r²SCAN+D3(BJ)+SOC run on Zr₃CuN₄ (I4/mmm) finished: electronic DOS in a window of about ±0.2 eV centered on the Fermi energy = 0.270 states/eV per atom
PBEsol run on ZnLaSn (I4/mmm), on the lattice of MgLaSn (remark: doubtful: the average over energy may be far from the value at the Fermi level itself, and can even change the other way) finished: electronic DOS in a window of about ±0.2 eV centered on the Fermi energy = 0.453 states/eV per atom
MS-B86bl run on Pt₃Sb (P6₃/mmc), on the lattice of Rh3Sb finished: electronic DOS in a window of about ±0.2 eV centered on the Fermi energy = 0.611 states/eV per atom
r2SCAN run on V4Ni (C2/m), +3% biaxial strain in the (001) plane finished: electronic DOS in a window of about ±0.2 eV centered on the Fermi energy = 0.977 states/eV per atom, E_strain = 20.51 meV atom⁻¹, mean in-plane stress σ_∥ (positive = tensile) = 8.823 GPa
LDA run on Nb4MoAl (P4/mmm) finished: electronic DOS in a window of about ±0.2 eV centered on the Fermi energy = 0.562 states/eV per atom
M06-SX run on AlLa₃S (Pm3̄m) finished: electronic DOS in a window of about ±0.2 eV centered on the Fermi energy = 0.355 states/eV per atom
WC run on α′-Ag3In (Pm-3m), +5.4% shear strain between [110] and [001] finished: electronic DOS in a window of about ±0.2 eV centered on the Fermi energy = 0.296 states/eV per atom, average v_F = 12.07 10⁵ m/s, shear stress τ = 1.867 GPa
HSE06 run on Ni₂TiAs₂ (P3̄m1) finished: electronic DOS in a window of about ±0.2 eV centered on the Fermi energy = 0.401 states/eV per atom, elastic stiffness c11 = 234.3 GPa, elastic stiffness c12 = 133.2 GPa, elastic stiffness c13 = 107.5 GPa, elastic stiffness c33 = 204.4 GPa, elastic stiffness c44 = 2.41 GPa
PBEsol+D3 run on AuIn2 (Fm-3m), +1.5% uniaxial strain along [110] finished: electronic DOS in a window of about ±0.2 eV centered on the Fermi energy = 0.331 states/eV per atom, average v_F = 11.84 10⁵ m/s, E_strain = 0.609 meV atom⁻¹, uniaxial tensile stress (negative in compression) = 0.887 GPa
LDA run on rhombohedral Bi (R-3m), +3% uniaxial strain along [1-100], other dimensions held finished: electronic DOS in a window of about ±0.2 eV centered on the Fermi energy = 0.097 states/eV per atom, E_strain = 7.409 meV atom⁻¹, uniaxial tensile stress (negative in compression) = 2.298 GPa
LAK run on BiAg₃S₄ (C2/m) finished: electronic DOS in a window of about ±0.2 eV centered on the Fermi energy = 0.375 states/eV per atom
HSE06 run on Ga4N3As (Pmm2) finished: electronic DOS in a window of about ±0.2 eV centered on the Fermi energy = 0.038 states/eV per atom